Compound & Symmetry & System & Method & Remark & Result \\
\hline
Zr₂PdSb₃ & P-4m2 & - & PBEsol+DMFT & - & largest lasting moment of a d shell in the paramagnet 0.018 μB; largest instantaneous moment of a d shell 0.752 μB; mass enhancement of the quasiparticles 1.007 \\
TiNiPt₅ & P4/mmm & - & PBEsol+DMFT & - & largest lasting moment of a d shell in the paramagnet 0.424 μB; largest instantaneous moment of a d shell 1.549 μB; mass enhancement of the quasiparticles 1.287 \\
V₃Nb & P4/mmm & - & PBEsol+DMFT & - & largest lasting moment of a d shell in the paramagnet 0.423 μB; largest instantaneous moment of a d shell 1.957 μB; mass enhancement of the quasiparticles 1.355 \\
NbPd₃ & Fmmm & - & PBEsol+DMFT & - & largest lasting moment of a d shell in the paramagnet 0.187 μB; largest instantaneous moment of a d shell 1.772 μB; mass enhancement of the quasiparticles 1.149 \\
copper metavanadate & P-1 & +1% strain applied along the [001] axis & PBEsol+DMFT & - & largest lasting moment of a d shell in the paramagnet 0.806 μB; largest instantaneous moment of a d shell 0.934 μB \\
MgMnPt₂ & Pmmm & - & PBEsol+DMFT & - & largest lasting moment of a d shell in the paramagnet 3.950 μB; largest instantaneous moment of a d shell 4.042 μB \\
Cr₂NiAu₃Pd₂ & Fmmm & - & PBEsol+DMFT & - & largest lasting moment of a d shell in the paramagnet 4.304 μB; largest instantaneous moment of a d shell 4.393 μB \\
MgVGe & P4/nmm & 4 GPa & PBEsol+DMFT & - & largest lasting moment of a d shell in the paramagnet 0.273 μB; largest instantaneous moment of a d shell 1.907 μB; mass enhancement of the quasiparticles 1.324 \\
MnHgCl₂ & C2/m & +1.6% equibiaxial strain in (010) & PBEsol+DMFT & - & largest lasting moment of a d shell in the paramagnet 4.857 μB; largest instantaneous moment of a d shell 4.871 μB \\
NiAs-type cobalt monosulfide & P6₃/mmc & - & PBEsol+DMFT & - & largest lasting moment of a d shell in the paramagnet 0.275 μB; largest instantaneous moment of a d shell 1.415 μB; mass enhancement of the quasiparticles 1.581 \\
Fe₄Ga₄SiGe & C2/m & - & PBEsol+DMFT & not the ground state; doubtful: the result may owe much to the strain of another method's geometry & largest lasting moment of a d shell in the paramagnet 0.993 μB; largest instantaneous moment of a d shell 1.930 μB; mass enhancement of the quasiparticles 2.260 \\
CoInSn₄ & P4/mmm & - & PBEsol+DMFT & - & largest lasting moment of a d shell in the paramagnet 0.212 μB; largest instantaneous moment of a d shell 1.390 μB; mass enhancement of the quasiparticles 1.174 \\
beta-molybdenum digermanide & - & - & PBEsol+DMFT & - & largest lasting moment of a d shell in the paramagnet 0.029 μB; largest instantaneous moment of a d shell 1.712 μB; mass enhancement of the quasiparticles 1.068 \\
Ti₂Si & P4/nmm & - & PBEsol+DMFT & - & largest lasting moment of a d shell in the paramagnet 0.244 μB; largest instantaneous moment of a d shell 1.660 μB; mass enhancement of the quasiparticles 1.250 \\
MoCoP & P-62m & - & PBEsol+DMFT & - & largest lasting moment of a d shell in the paramagnet 0.137 μB; largest instantaneous moment of a d shell 1.742 μB; mass enhancement of the quasiparticles 1.253 \\
RuPt & P4/mmm & - & PBEsol+DMFT & - & largest lasting moment of a d shell in the paramagnet 0.242 μB; largest instantaneous moment of a d shell 1.619 μB; mass enhancement of the quasiparticles 1.196 \\
Y₂WMo & P4mm & - & PBEsol+DMFT & - & largest lasting moment of a d shell in the paramagnet 0.108 μB; largest instantaneous moment of a d shell 1.746 μB; mass enhancement of the quasiparticles 1.024 \\
MnAg₂AuS₄ & I-42m & +0.5% equibiaxial strain in (001) & PBEsol+DMFT & - & largest lasting moment of a d shell in the paramagnet 2.820 μB; largest instantaneous moment of a d shell 3.224 μB \\
BaRhCoP₂ & I-4m2 & - & PBEsol+DMFT & - & largest lasting moment of a d shell in the paramagnet 0.293 μB; largest instantaneous moment of a d shell 1.434 μB; mass enhancement of the quasiparticles 1.270 \\
Ti₃Sn & Pm-3n & - & PBEsol+DMFT & - & largest lasting moment of a d shell in the paramagnet 0.346 μB; largest instantaneous moment of a d shell 1.699 μB; mass enhancement of the quasiparticles 1.350 \\
iron dioxide & P4₂nm & - & PBEsol+DMFT & - & largest lasting moment of a d shell in the paramagnet 1.960 μB; largest instantaneous moment of a d shell 2.392 μB; mass enhancement of the quasiparticles 4.682 \\
VSn2S2Se4 & P3m1 & on the lattice of TaSn2S2Se4 & PBEsol+DMFT & - & largest lasting moment of a d shell in the paramagnet 1.371 μB; largest instantaneous moment of a d shell 2.102 μB; mass enhancement of the quasiparticles 2.257 \\
ScRuCoP₂ & I-4m2 & - & PBEsol+DMFT & - & largest lasting moment of a d shell in the paramagnet 0.105 μB; largest instantaneous moment of a d shell 1.416 μB; mass enhancement of the quasiparticles 1.148 \\
W₂Ru₃Ir₃ & Amm2 & - & PBEsol+DMFT & - & largest lasting moment of a d shell in the paramagnet 0.082 μB; largest instantaneous moment of a d shell 1.530 μB; mass enhancement of the quasiparticles 1.079 \\